r2SCAN+rVV10 gives MoOCl4 adsorbed on bare C54 TiSi2(001) surface (A = 1.57 nm² per cell) (remark: a lower, reacted state exists; the slab has a lower form) a shift in the slab cell's dipole moment caused by adsorption (positive end towards vacuum counted as positive) of -1.25 e Å, a Φ(with adsorbate) − Φ(without adsorbate) of 1.41 eV, a zero-point energy (ZPE) contribution to the adsorption energy of 0.03 eV and an entropy change on adsorption (harmonic approximation, 250 °C, 1 bar) of -205 J/(mol K).

r²SCAN predicts that F_i migration in RuAl (ruthenium aluminide) in Pm-3m, No. 221 (F surrounded by 3 Al and 2 Ru at the rate-determining saddle point for three-dimensional diffusion) (remark: rough, from a coarse k-mesh) has a V_rel of 15.4 Å³.

r²SCAN gives a Ga atom (neighbours O at 1.79, 1.81 and 1.82 Å; nearest metal Zn at 2.89 Å; 1.99 Å from the defect) at an O vacancy (charge +1; the missing O was bonded to 2 In and 1 Ga; nearest metals In at 1.7 Å, Ga at 2.0 Å, In at 2.3 Å, In at 3.0 Å and In at 3.4 Å) in non-crystalline In–Ga–Zn oxide with [In]:[Ga]:[Zn] = 3:1:1 (remark: a learned potential made the glass; it may ionize in a larger cell; this form is never the stable one in HSE06) a site-projected s spin magnetisation (PAW sphere) of 0.024 electrons, an on-site p spin magnetisation within the PAW radius of 0.045 electrons and a nd↑ − nd↓ in the atom's PAW sphere of 0.014 electrons.

scalar-relativistic r2SCAN gives an isolated neutral Ar–Bi atom pair (pair potential normalized to the Coulomb repulsion of the bare nuclei, lowest electronic state obtained) (remark: not checked against measurements; lacks spin-orbit coupling, which matters here) a screening function φ(2.8 Å) of 9.1e-05, a screening function φ(3 Å) of 5.24e-05, a screening function φ(3.25 Å) of 2.48e-05, a screening function φ(3.5 Å) of 1.06e-05 and a screening function φ(3.75 Å) of 3.49e-06.

PBEsol ΔSCF on r2SCAN+rVV10 geometries predicts that a surface O atom (bonded to H and Si, and to Hf of the adsorbate; 0.1 Å below the adsorbate-free surface's top heavy atom) beside intact adsorbed Hf(OMe)4 on OH/H-terminated Si(100)-(2×1) (one of each per dimer, all OH on the same side of the dimer row) (0.85 nm⁻² coverage) (remark: its lab check passed, but had no case like this) has a BE(O 1s) relative to E_vac of the surface prior to adsorption (single-line experimental calibration) of 537.31 eV.

RPBE//r2SCAN+rVV10 gives the reaction Cl(g) → Cl(surface) on Cl/TiN(100) with 8.4 Cl atoms nm⁻² adsorbed on the originally clean surface (surface area of 0.71 nm² per cell) (remark: not checked against measurements) a mean energy of reaction for building up this coverage from zero of -2.92 eV.

HSE06 gives N on O's site in amorphous InGaZnO4 of low density (5.24 g/cm³) (mean over 3 sites with 1 In + 1 Ga + 1 Zn around the defect's anion, Fermi level at the conduction band minimum, against ½N2 and ½O2) (remark: a learned potential made the glass; not checked against measurements, and a related check on crystals missed; a single hole may be bound too weakly) a formation energy of the defect in the 0 charge state of 4.56 eV.

r2SCAN+rVV10//rev-vdW-DF2 predicts that the surface step CHCHC(C)O* + O* → CCHC(C)O* + OH* on the (10-15) face of ruthenium (remark: the same calculation in rev-vdW-DF2 missed its lab check) has an activation barrier from reactants adsorbed at infinite separation of 1.36 eV.

a collision-limit estimate on PBE0-D3(BJ) predicts that the gas-phase reaction SiH3Et → SiH3 + Et (remark: not checked against measurements) has a log₁₀ of the upper-bound high-pressure-limit rate coefficient in s⁻¹ at 200 °C of -18.2, a log₁₀ of the upper-bound high-pressure-limit rate coefficient in s⁻¹ at 300 °C of -11.7 and a log₁₀ of the upper-bound high-pressure-limit rate coefficient in s⁻¹ at 400 °C of -7.2.

rev-vdW-DF2 gives solid molybdenum formation via MoCl5(g) + 5/3 NH3(g) → Mo(s) + 5/6 N2(g) + 5 HCl(g) (remark: this method missed its lab check, putting depositions too far uphill) an electronic energy of reaction of 2.07 eV, a ΔG_rxn (200 °C, each gas at 1 bar) of -0.35 eV, a ΔG_rxn (300 °C, each gas at 1 bar) of -0.75 eV and a ΔG_rxn (400 °C, each gas at 1 bar) of -1.16 eV.

PBE0-D3(BJ)/SMD//B3LYP-D4 with no outer waters gives the aqueous conversion of [Zn(C3H2O4)(H2O)4] (octahedral, singlet, ligand bound by 2 carboxyl O) to [Zn(C3H2O4)(H2O)5] (octahedral, singlet, ligand bound by 1 carboxyl O) (balanced by liquid water; ligand, in any protonation state: malonate) (remark: not checked against measurements) a ΔG°(25 °C) of 26.2 kJ/mol.

RPBE gives the Si adatom on Si-terminated W5Si3-type W5Si3(110) (unreconstructed surface) (remark: not checked against measurements; another, rearranged cut of this plane is lower) an effective formation energy at 300 °C relative to the stoichiometric bulk crystal of 0.87 eV.

PBE0-D3(BJ)//ωB97X-D3(BJ) predicts that the gas-phase dissociative electron attachment e⁻ + MgCl(OMe) → MgCl + OCH3⁻ (remark: not checked against measurements) has a thermodynamic threshold energy at 0 K of 2.36 eV.

transition-state theory on rev-vdW-DF2//r2SCAN+rVV10 (no better than guessing on published processes) predicts that the initial uptake of (cyclopentadienyl)tris(dimethylamido)hafnium after the inhibitor benzaldehyde (100 Pa; a layer with a one-molecule gap in each cell wherever it stays) on bare W(110) vs. a-SiO2 (4.1 OH/nm²) (p_precursor = 10 Pa) (remark: this method missed its lab check on sticking probabilities; first steps on ideal surfaces, not a film's selectivity; one patch of a glass that a learned potential made; the slab has a lower form; this approach missed its lab check on selectivity; uptake on W(110) may be too high) has a base-10 logarithm of the uptake rate on W(110) relative to SiO2 at 150 °C of 0.0, a base-10 logarithm of the uptake rate on W(110) relative to SiO2 at 250 °C of 0.0 and a base-10 logarithm of the uptake rate on W(110) relative to SiO2 at 350 °C of 0.0.

HSE06 predicts that Li_Ga in GaN (gallium(III) nitride) (charge -1, spin 1/2, about C3v symmetry, nucleus: N with 4 Ga at 1.95 to 1.96 Å, 2.98 Å from the atom with the most spin, mean of 3 alike) has a ¹⁴N principal hyperfine coupling constant (smallest in magnitude) of 1.63 MHz, a ¹⁴N HFC principal value Aii (second largest in magnitude) of 1.67 MHz, a largest-magnitude principal component of the nitrogen-14 hyperfine interaction of 9.02 MHz and a core-polarization contribution to the ¹⁴N isotropic hyperfine coupling constant of -2.34 MHz.

rev-vdW-DF2 predicts that SiH* dissociation into H* and Si* on SiCl-covered Rh(111) (SiCl coverage 7.0 nm⁻²) (in-plane cell area 1.01 nm²) (remark: the barrier may be too high, as the path starts above the reactants' lowest state; the layer rearranges into a higher form than its reference, and a lower one may exist) has a TS Si···H distance (bond cleavage) of 2.04 angstrom, a ν‡ (magnitude of the imaginary frequency, fixed slab) of 414 cm^-1, a net QTAIM charge on the adsorbate in the transition state of 0.68 e and a ΔZPE‡ (forward) of -0.07 eV.

DD-PBE0 on HSE06 geometries gives Ti on Si's site next to interstitial H in β-Si3N4 in P63/m (charge 0, spin 1/2, about Cs symmetry, nucleus: H with 1 N at 1.03 Å and 1 Ti at 2.32 Å, part of the defect, 2.32 Å from the atom with the most spin) an isotropic component of the ¹H hyperfine tensor of 4.61 MHz, an axial component b of the ¹H hyperfine tensor (with A∥ = a + 2b) of 5.98 MHz and a Voronoi atomic spin population ρ of 0.015 electrons.

ωB97X-D3(BJ) predicts that gaseous VO2Br⁻ (doublet, anion of: bromodioxovanadium) has a Hirshfeld charge of the vanadium atom of 0.34 e, a net charge on each O atom from Hirshfeld population analysis of -0.49 e, a Hirshfeld charge of the bromine atom of -0.36 e, an unpaired spin population on vanadium from Hirshfeld analysis of 1.03, a Hirshfeld spin population per O atom of -0.02 and an unpaired spin population on bromine from Hirshfeld analysis of 0.01.

transition-state theory on HSE06-D3(BJ)//r2SCAN+rVV10 gives the reaction O-[C3H9Si]* + HfCp2Cl2 → O-Hf(C5H5)2Cl* + [C3H9Si]Cl (HfCp2Cl2 = dichlorobis(cyclopentadienyl)hafnium) at a full inhibitor layer of (dimethylamino)trimethylsilane (bound by SiMe3(NMe2) + H* → SiC3H9* + C2H7N; 2.8 per nm²) on a-SiO2 with a surface OH coverage of 4.1 per nm² (1.45 nm² supercell, gas pressure 10 Pa) (remark: not checked against measurements; a higher saddle may lie on the way; one patch of a glass that a learned potential made; the slab has a lower form; with estimated vibrations) a log₁₀ of the net reaction rate per surface site (s⁻¹) at 150 °C, side reactions ignored of -29.3, a log₁₀ of the net reaction rate per surface site (s⁻¹) at 250 °C, side reactions ignored of -24.3 and a log₁₀ of the net reaction rate per surface site (s⁻¹) at 350 °C, side reactions ignored of -20.9.

binary-encounter-Bethe (BEB) theory on Hartree-Fock orbitals with an ωB97M-V threshold predicts that gaseous SiEtCl (name: chloro(ethyl)silicon) (remark: not checked against measurements) has an electron-impact ionization rate constant (Maxwellian EEDF, Te = 2 eV) of 4.5e-16 m³/s, an electron-impact ionization rate constant (Maxwellian EEDF, Te = 3 eV) of 3.1e-15 m³/s, an electron-impact ionization rate constant (Maxwellian EEDF, Te = 5 eV) of 1.8e-14 m³/s and an electron-impact ionization rate constant (Maxwellian EEDF, Te = 10 eV) of 9e-14 m³/s.

r2SCAN+rVV10//rev-vdW-DF2 predicts that the reaction SiCH3* → CH3* + Si* on Si-terminated CoSi2(111) precovered with 16.1 Si per nm² (in-plane cell area 1.12 nm²) (remark: the same calculation in rev-vdW-DF2 missed its lab check on clean surfaces' barriers) has an activation barrier relative to the adsorbed reactant of 2.06 eV, an Ea,rev (from separately adsorbed products) of 2.38 eV and a ΔEa,app (covered − clean), with gas-phase reference states of 1.16 eV.

HSE06 gives Cr_Se in free-standing monolayer 2H-MoSe2 (remark: may be a broken-symmetry spin state; such sites, shapes and spins missed their lab check) a total spin moment, charge state 0 of 4 μ_B and a total spin moment, charge state -1 of 3 μ_B.

ωB97M-V//ωB97X-D3(BJ) predicts that the gas-phase ion-pair formation e⁻ + ZnF(acac) → ZnF⁻ + acac⁺ (rearranged) + e⁻ (acac: acetylacetonato) (remark: not checked against measurements) has a thermodynamic threshold energy at 0 K of 10.38 eV.

r²SCAN predicts that a Zn atom (bonded to 5 O at 1.98 to 2.47 Å) in amorphous In-Ga-Zn oxide (In:Ga:Zn = 1:3:6) (defect-free, quenched sample 4) (remark: such values missed their lab check; a learned potential made the glass) has a ⁶⁷Zn C_Q of -13.5 MHz and a ηQ of 0.31.

DD-PBE0 on HSE06 geometries gives Si_Al in AlN (aluminum nitride) (charge 0, spin 1/2, about Cs symmetry, nucleus: Si with 4 N at 1.80 to 1.89 Å, part of the defect and with the most spin) (remark: this charge is never the stable one) a Voronoi atomic spin population ρ of 0.232 electrons.

r2SCAN+rVV10 gives zinc blende GaN with In on 41.7% of the cation sites (stress-free, one quasi-random Ga28In20N48 cell) a V per cation of 25.82 Å³.

r2SCAN+rVV10//rev-vdW-DF2 gives surface decomposition of SiBr2I* to SiBr2* + I* on the Si termination of tetragonal-phase WSi2(112) (remark: not checked against measurements) a reaction energy with each species adsorbed separately of -0.60 eV.

r²SCAN predicts that interstitial H in amorphous In-Ga-Zn oxide (In:Ga:Zn = 3:2:1) (174-atom sample no. 3, Fermi level at the conduction band minimum, against ½H2) (remark: a learned potential made the glass; not checked against measurements; includes a lasting rearrangement of the glass) has a formation energy of a hydroxyl with two nearby trapped electrons at the most stable site in charge state -1 of 0.71 eV.

r2SCAN + defect scattering theory gives Br on Nb's site in Nb in Im-3m a residual resistivity per atomic percent in the dilute limit of 6.23 μΩ cm per at.%.

rev-vdW-DF2 gives SiHCH3/RuSi(110) (CsCl-type, Ru/Si-terminated) (remark: this method missed its lab check) an energy of formation from CH4(g), SiH4(g) and H2(g) of -0.71 eV.

LDA gives SrHfO3 perovskite with 2 Ga on Hf sites and 1 oxygen vacancy per 8 f.u. (lowest arrangement found, stress-free, space group Amm2, pseudocubic axes a ≤ b ≤ c) (remark: not checked against measurements; its symmetry isn't settled) an a-axis lattice constant of 3.987 angstrom, a lattice constant b of 3.987 angstrom, a cell parameter along the c axis of 3.997 angstrom, a V_cell/Z of 63.53 Å³, a ⟨B–X–B⟩ angle (B = octahedral cation, X = bridging anion) of 159.1 deg and a greatest deviation of any interaxial angle from 90° of 0.1 deg.

r²SCAN gives a Ga atom (bonded to 5 O; 2.52 Å from the defect) at interstitial H (charge -1; as a hydroxyl; nearest metals Ga at 2.3 Å, In at 2.4 Å, In at 2.4 Å, Zn at 2.5 Å and Ga at 2.5 Å) in non-crystalline In–Ga–Zn oxide with [In]:[Ga]:[Zn] = 2:2:1 (remark: such values missed their lab check; a learned potential made the glass; it may ionize in a larger cell; metals trap two of the electrons, and in HSE06 such forms are almost never as stable as charge +1) a NQCC C_Q for Ga-71 of 7.3 MHz and a ηQ of 0.21.